{"compound": "C replacing O near the amorphous SiO₂/amorphous InGaZnO₄ interface (structural model 2)", "system": "z = 2.0 Å into amorphous InGaZnO₄, with z = 0 at interface 1", "method": "HSE06 hybrid DFT", "remark": "one site in one model; one charge is only metastable; the glass itself may hold the carrier; includes a wider rearrangement of the stack; this method missed its lab check", "transition level above valence band of amorphous InGaZnO4 (+1/0) [eV]": 2.75}
{"compound": "2H-WS₂", "space_group": "P6₃/mmc, #194", "system": "point defect Nᵢ", "method": "HSE06 hybrid DFT", "remark": "a lower state may be missing; this method missed its lab check on levels", "zero phonon line (electron capture at charge 0) [eV]": 0.92, "relaxation energy (electron capture at charge 0) [eV]": 0.14, "mean phonon energy (electron capture at charge 0) [meV]": 46, "lower bound on the Huang Rhys factor (electron capture at charge 0)": 3.0, "classical barrier to nonradiative capture (electron capture at charge 0) [eV]": 1.09, "emission peak if radiative (electron capture at charge 0) [eV]": 0.78}
{"compound": "aqueous [Cu(C6H5O7)(H2O)]²⁻", "system": "roughly tetrahedral, singlet, ligand bound by 1 alcohol OH and 2 carboxyl O, protonated at coordinated alcohol O; ligand, in any protonation state: citrate", "method": "B3LYP-D4/C-PCM with no outer waters", "O-H bond length of the most positive H [Å]": 0.971, "zero-point energy [kJ/mol]": 369.5, "coordination number of Cu": 4}
{"compound": "the reaction CHCCHO* → HCO* + CHC* on Co(0001)", "method": "r²SCAN+rVV10//rev-vdW-DF2", "remark": "not checked against measurements", "reaction energy (each species adsorbed separately) [eV]": 0.57}
{"compound": "4H-SiC", "system": "point defect Sr_Si, 4H structure, k site of the Si sublattice, defect charge -2, 1e20 defects per cm³, phonon-carrier scattering excluded", "method": "HSE06 (partly with r²SCAN force constants) + T-matrix and Boltzmann transport", "remark": "the same calculation in r2SCAN missed its lab check on dopants that give free carriers; the defect's scattering is probably a little low; from a small supercell, whose images affect the defect strongly", "mean phonon-defect scattering rate from the force-constant change alone (2 THz) [ns⁻¹]": 0.94, "mean phonon-defect scattering rate from the force-constant change alone (3 THz) [ns⁻¹]": 7.6, "mean phonon-defect scattering rate from the force-constant change alone (4 THz) [ns⁻¹]": 110, "mean phonon-defect scattering rate from the force-constant change alone (6 THz) [ns⁻¹]": 140, "mean phonon-defect scattering rate from the force-constant change alone (8 THz) [ns⁻¹]": 130, "mean phonon-defect scattering rate from the force-constant change alone (12 THz) [ns⁻¹]": 83}
{"compound": "amorphous HfO₂ with 6.7 OH per 100 Å² of surface", "system": "reaction O-H* + Hf(OtBu)4 → O-Hf(OtBu)3* + tBuOH (Hf(OtBu)4 = tetrakis(tert-butoxo)hafnium) at a full inhibitor layer of ethanol (bound by EtOH + OH* → C2H5O* + H2O; 5.9 per nm²), in-plane cell area 1.19 nm²", "method": "ωB97M-V//r²SCAN+rVV10", "remark": "not checked against measurements; a lower path may exist; crowded by its periodic images; from a constrained structure, not a true saddle; one patch of a glass that a learned potential made", "activation barrier (from the adsorbed state) [eV]": 5.27}
{"compound": "SiI2 adsorbed on Co/Si-terminated CoSi2(110)", "method": "rev-vdW-DF2", "remark": "this method missed its lab check; an adsorbate has partly split", "adsorption energy (negative if bound) [eV]": -2.68, "formation energy (against HI(g), SiH4(g) and H2(g)) [eV]": -2.76}
{"compound": "Mo", "space_group": "Im3̄m, #229", "system": "atomic carbon adsorbed on the (110) surface, unreconstructed vicinal (5 4 1̄) surface, steps along [11̄1], terrace width 11.5 Å, one C per 8.1 Å of step length, C at a step site, bound to 2 step-edge and 2 terrace Mo atoms", "method": "r²SCAN+rVV10 on rescaled PBEsol geometries", "remark": "not checked against measurements", "energy relative to its best terrace site [eV]": 0.07}
{"compound": "Cl-covered Si(001)-2×1, strained by +1.5% in its plane", "system": "reaction SiCl2(g) + Cl* → SiCl3* (insertion in a surface bond) at a surface Si atom, 2.44 nm² cell", "method": "ωB97M-V//r²SCAN+rVV10", "remark": "not checked against measurements", "adsorption energy before reaction (negative if bound) [eV]": -0.31, "reaction energy (from the separated reactants to the product) [eV]": -1.59}
{"compound": "amorphous In-Ga-O with In:Ga = 1:5", "system": "In atom (neighbours O at 2.07, 2.10, 2.14 and 2.18 Å; nearest metal Ga at 2.90 Å; 3.94 Å from the defect) with the most spin in its sphere at an O vacancy holding one H (charge 0; as H on metal; the missing O was bonded to 1 In and 2 Ga; nearest metals Ga at 1.8 Å, In at 2.1 Å, Ga at 2.7 Å, Ga at 3.5 Å and Ga at 3.6 Å)", "method": "r2SCAN meta-GGA", "remark": "a learned potential made the glass; it may ionize in a larger cell; this form is never the stable one in HSE06", "net s spin on the atom (in its PAW sphere) [electrons]": 0.150, "net p spin on the atom (in its PAW sphere) [electrons]": 0.050, "net d spin on the atom (in its PAW sphere) [electrons]": 0.003}
{"compound": "α-quartz GeO₂", "space_group": "P3₁21, #152", "system": "point defect V_O, most stable geometry for each charge state", "method": "DD-r²SCAN", "remark": "not checked against measurements", "transition level above valence band (+2/0) [eV]": 3.71, "pressure coefficient of the transition level's height above the valence band (+2/0) [meV/GPa]": 23, "pressure coefficient of the transition level's depth below the conduction band (+2/0) [meV/GPa]": 24}
{"compound": "zinc-blende Si₀.₅Ge₀.₅", "system": "(V_Si + C_Si) complex, an ordered alloy, charge +1, spin 1/2, about Cs symmetry, nucleus: C with 4 Ge at 2.07 to 2.09 Å, part of the defect, 2.07 Å from the atom with the most spin", "method": "HSE06 hybrid DFT", "remark": "sensitive to the k-mesh", "isotropic ¹³C hyperfine coupling a [MHz]": 27.5, "axial ¹³C hyperfine coupling b (A∥ = a + 2b) [MHz]": 5.15, "net spin on the atom (in its Voronoi cell) [electrons]": 0.058, "net s spin on the atom (in its PAW sphere) [electrons]": 0.004, "net p spin on the atom (in its PAW sphere) [electrons]": 0.026}